Calculated properties

Ga2TeS (R3m) (-3% uniaxial strain along [1-100]) was studied in r²SCAN+D3(BJ), where its elastic strain energy equals 6.436 meV atom⁻¹ and its uniaxial stress (tension positive) equals -2.617 GPa.
Within r2SCAN, Ag2Al2S3Te (C2) (+0.8% uniaxial strain along [001]) is found to have an elastic strain energy of 0.176 meV atom⁻¹ and a uniaxial stress (tension positive) of 0.312 GPa.
Within PBEsol, As₃Ga₇N₃Sb (Imm2, orthorhombic) (+2% uniaxial strain along [100]) (remark: doubtful) is found to have an elastic strain energy of 1.377 meV atom⁻¹.
Within r²SCAN-L, zircon-type HfO₄Si (+1% biaxial strain in the (001) plane, other dimensions held) is found to have an elastic strain energy of 2.773 meV atom⁻¹ and a mean in-plane stress (negative in compression) of 4.827 GPa.
Ga3Al2P4As (R3m) (+1% biaxial strain in the (0001) plane) was studied in GFN1-xTB (tight binding), where its elastic strain energy equals 1.980 meV atom⁻¹ and its mean in-plane stress (negative in compression) equals 1.405 GPa.
Within PET-OMAD-S (machine-learned potential), AsSe₃Tl₃ (R3m, rhombohedral) (+2.25% uniaxial strain along [1-100]) is found to have an elastic strain energy of 0.390 meV atom⁻¹ and a uniaxial stress (tension positive) of 0.194 GPa.
Cd3In2Al (Cmmm) (-3.6% biaxial strain in the (001) plane) was studied in PET-MAD-S 1.6 (machine-learned potential), where its elastic strain energy equals 7.758 meV atom⁻¹ and its mean in-plane stress (negative in compression) equals -1.438 GPa.
Al₂O₅Ti (Pnnm, orthorhombic) (+3% biaxial strain in the (010) plane, other dimensions held) was studied in HSE06 (remark: doubtful: two programs disagree under PBEsol), where its elastic strain energy equals 21.62 meV atom⁻¹.
Within EAM (force field), Mo₅Ta₂Ti (I4/mmm, tetragonal) (+1.6% uniaxial strain along [110]) is found to have an elastic strain energy of 3.337 meV atom⁻¹ and a uniaxial stress (tension positive) of 4.129 GPa.
Within r2SCAN, Cu₇Pt₅ (Cm, monoclinic) (+3% biaxial strain in the (001) plane, other dimensions held) (remark: doubtful) is found to have an elastic strain energy of 27.95 meV atom⁻¹.
O₅Sc₂Ti (Cmcm, orthorhombic) (+0.8% biaxial strain in the (001) plane) was studied in MACE-MPA-0 (machine-learned potential), where its elastic strain energy equals 1.634 meV atom⁻¹ and its mean in-plane stress (negative in compression) equals 2.516 GPa.
ordered LuSe₀.₈S₀.₂ (I4/mmm, tetragonal) (-3% biaxial strain in the (001) plane) was studied in PET-MAD-S 1.6 (machine-learned potential), where its elastic strain energy equals 31.73 meV atom⁻¹ and its mean in-plane stress (negative in compression) equals -8.428 GPa.
Within MACE-MPA-0 (machine-learned potential), WIr (Cmmm) (+1.5% shear strain between [001] and [100]) is found to have an elastic strain energy of 1.773 meV atom⁻¹ and a shearing stress (τ) of 2.473 GPa.
Within r2SCAN, AlFe₃InSi₃ (P1̄, triclinic) (-1% biaxial strain in the (001) plane) is found to have an elastic strain energy of 2.959 meV atom⁻¹ and a mean in-plane stress (negative in compression) of -3.683 GPa.
Within r²SCAN+rVV10, GeSbTe₃ (R3m, rhombohedral) (+1.5% biaxial strain in the (0001) plane) (remark: doubtful) is found to have an elastic strain energy of 3.684 meV atom⁻¹.
Within MEAM (force field), Fe5Al3 (Im-3m) (+2% biaxial strain in the (001) plane, other dimensions held) is found to have an elastic strain energy of 8.641 meV atom⁻¹ and a mean in-plane stress (negative in compression) of 5.311 GPa.
Hg₇MgS₄Se₄ (P3m1, trigonal) (-1.2% biaxial strain in the (11-20) plane) was studied in PET-OMat-S (machine-learned potential), where its elastic strain energy equals 1.680 meV atom⁻¹ and its mean in-plane stress (negative in compression) equals -0.787 GPa.
Within SevenNet-l3i5 (machine-learned potential), C₂GeSiSn₄ (Pm, monoclinic) (+3% uniaxial strain along [100]) is found to have an elastic strain energy of 3.429 meV atom⁻¹ and a uniaxial stress (tension positive) of 1.550 GPa.
C₈H₁₀ (Pbca, orthorhombic) (-3% biaxial strain in the (100) plane) was studied in rVV10, where its elastic strain energy equals 0.658 meV atom⁻¹ and its mean in-plane stress (negative in compression) equals -0.415 GPa.
Ba₂CuO₃ (Immm, orthorhombic) (+1.2% biaxial strain in the (001) plane) was studied in PET-OMat-S (machine-learned potential), where its elastic strain energy equals 2.008 meV atom⁻¹ and its mean in-plane stress (negative in compression) equals 1.480 GPa.
NiAgCu5 (R3m) (-1% biaxial strain in the (0001) plane) was studied in SevenNet-l3i5 (machine-learned potential), where its elastic strain energy equals 1.824 meV atom⁻¹ and its mean in-plane stress (negative in compression) equals -2.335 GPa.
Within HSE06, Ti2Sn (P63/mmc) (+1.2% biaxial strain in the (10-10) plane) is found to have an elastic strain energy of 4.084 meV atom⁻¹ and a mean in-plane stress (negative in compression) of 2.912 GPa.
ReB3 (R-3m) (+1.5% biaxial strain in the (0001) plane) was studied in PET-MAD-S 1.6 (machine-learned potential), where its elastic strain energy equals 5.841 meV atom⁻¹ and its mean in-plane stress (negative in compression) equals 7.079 GPa.
BaS (P6₃/mmc, hexagonal) (+4.5% shear strain between [0001] and [11-20]) was studied in PBEsol, where its elastic strain energy equals 5.272 meV atom⁻¹ and its shearing stress (τ) equals 1.191 GPa.
Cs₂H₆Si (Fm3̄m, cubic) (-1% uniaxial strain along [001]) was studied in PBEsol, where its elastic strain energy equals 0.248 meV atom⁻¹ and its uniaxial stress (tension positive) equals -0.231 GPa.
CaGa4O7 (C2/c) (+0.5% uniaxial strain along [010]) was studied in GFN1-xTB (tight binding), where its elastic strain energy equals 0.115 meV atom⁻¹ and its uniaxial stress (tension positive) equals 0.545 GPa.
Within PET-OMat-S (machine-learned potential), FeMnZn₄ (Immm, orthorhombic) (+2.25% shear strain between [100] and [001]) is found to have an elastic strain energy of 1.046 meV atom⁻¹ and a shearing stress (τ) of 1.077 GPa.
ordered W₀.₇₅Mo₀.₂₅S₂ (Imm2, orthorhombic) (-3% biaxial strain in the (010) plane, other dimensions held) was studied in SevenNet-0+D3(BJ) (machine-learned potential), where its elastic strain energy equals 31.32 meV atom⁻¹ and its mean in-plane stress (negative in compression) equals -10.65 GPa.
CoTa₈ (I4/mmm, tetragonal) (-3% biaxial strain in the (001) plane, other dimensions held) was studied in EAM (force field), where its elastic strain energy equals 37.02 meV atom⁻¹ and its mean in-plane stress (negative in compression) equals -12.14 GPa.
O₂Si (Fd3̄m, cubic) (+4.5% uniaxial strain along [111]) was studied in Tersoff (force field), where its elastic strain energy equals 13.55 meV atom⁻¹ and its uniaxial stress (tension positive) equals 5.437 GPa.
Within PET-MAD-S 1.6 (machine-learned potential), MoNb₇ (P4/mmm, tetragonal) (+1.5% biaxial strain in the (110) plane) is found to have an elastic strain energy of 2.167 meV atom⁻¹ and a mean in-plane stress (negative in compression) of 1.445 GPa.
Within PBEsol+D3(BJ), MgHg5Te6 (P3m1) (+0.5% uniaxial strain along [11-20]) is found to have an elastic strain energy of 0.129 meV atom⁻¹ and a uniaxial stress (tension positive) of 0.233 GPa.